First-principles data

orthorhombic Zr$_3$WN$_6$ (Cmc2$_1$, no. 36) | r2SCAN | elastic constant (C44) 51.1 GPa | elastic constant (C55) 61.0 GPa | elastic constant (C66) 61.5 GPa
rhombohedral silver antimony telluride | r2SCAN+rVV10 | elastic constant (C11) 87.9 GPa | elastic constant (C12) 40.5 GPa | elastic constant (C13) 46.7 GPa | elastic constant (C33) 73.5 GPa | elastic constant (C44) 25.4 GPa | elastic constant (C14) 8.7 GPa
orthorhombic Sr$_2$Pt$_3$Au$_4$ (Fmmm, no. 69) | r2SCAN (remark: elastically unstable) | elastic constant (C44) 48.1 GPa | elastic constant (C55) -69.0 GPa | elastic constant (C66) 47.5 GPa
tetragonal SrPdAuGe$_2$ (I$\bar{4}$m2, no. 119) | r2SCAN | elastic constant (C11) 142 GPa | elastic constant (C12) 39.9 GPa | elastic constant (C13) 65.9 GPa | elastic constant (C33) 126 GPa | elastic constant (C44) 33.6 GPa | elastic constant (C66) 18.7 GPa
ScTaO4 (Pnc2) | r2SCAN | elastic constant (C11) 307 GPa | elastic constant (C12) 156 GPa | elastic constant (C13) 97.9 GPa | elastic constant (C22) 286 GPa | elastic constant (C23) 158 GPa | elastic constant (C33) 269 GPa
monoclinic TiTaS$_3$ (P2$_1$/m, no. 11) | r2SCAN | elastic constant (C46) 13.0 GPa
orthorhombic Cs$_2$CeS$_3$ (Cmcm, no. 63) | r2SCAN+rVV10 | elastic constant (C44) 11.7 GPa | elastic constant (C55) 1.9 GPa | elastic constant (C66) 3.2 GPa
double perovskite LiSm$_2$OsO$_6$ | r2SCAN | elastic constant (C46) 5.7 GPa
Mn2Co2Al7 (C2/m) | r2SCAN | elastic constant (C44) 96.4 GPa | elastic constant (C55) 79.7 GPa | elastic constant (C66) 103 GPa | elastic constant (C15) 3.0 GPa | elastic constant (C25) 7.3 GPa | elastic constant (C35) -1.5 GPa
monoclinic KNaV$_4$O$_9$·2H$_2$O (C2/c, no. 15) | r2SCAN+U | elastic constant (C44) 23.7 GPa | elastic constant (C55) 33.0 GPa | elastic constant (C66) 10.5 GPa | elastic constant (C15) -18.0 GPa | elastic constant (C25) -0.9 GPa | elastic constant (C35) 12.1 GPa
orthorhombic MgNiPt$_2$O$_6$ (Cmmm, no. 65) | r2SCAN+U | elastic constant (C11) 356 GPa | elastic constant (C12) 136 GPa | elastic constant (C13) 113 GPa | elastic constant (C22) 409 GPa | elastic constant (C23) 166 GPa | elastic constant (C33) 381 GPa
rhombohedral Ba$_3$Mo$_2$O$_6$N$_2$ (R$\bar{3}$m, no. 166) | r2SCAN | elastic constant (C11) 104 GPa | elastic constant (C12) 46.8 GPa | elastic constant (C13) 56.3 GPa | elastic constant (C33) 174 GPa | elastic constant (C44) 29.4 GPa | elastic constant (C14) -4.4 GPa
hexagonal Y$_3$Ni$_2$In$_3$ (P$\bar{6}$2m, no. 189) | r2SCAN | elastic constant (C11) 119 GPa | elastic constant (C12) 66.2 GPa | elastic constant (C13) 61.1 GPa | elastic constant (C33) 95.1 GPa | elastic constant (C44) 49.9 GPa
NH4OCN (P4/nmm) | r2SCAN+rVV10 | elastic constant (C11) 38.3 GPa | elastic constant (C12) 13.9 GPa | elastic constant (C13) 15.6 GPa | elastic constant (C33) 65.9 GPa | elastic constant (C44) -0.3 GPa | elastic constant (C66) 13.2 GPa
monoclinic V$_2$O$_3$(SeO$_4$)$_2$ (C2/c, no. 15) | r2SCAN | elastic constant (C44) 26.0 GPa | elastic constant (C55) 35.5 GPa | elastic constant (C66) 29.4 GPa | elastic constant (C15) 3.8 GPa | elastic constant (C25) -8.5 GPa | elastic constant (C35) -11.5 GPa
Sc5SnTe5 (C2/m) | r2SCAN+rVV10 | elastic constant (C11) 110 GPa | elastic constant (C12) 18.8 GPa | elastic constant (C13) 34.8 GPa | elastic constant (C22) 146 GPa | elastic constant (C23) 19.3 GPa | elastic constant (C33) 112 GPa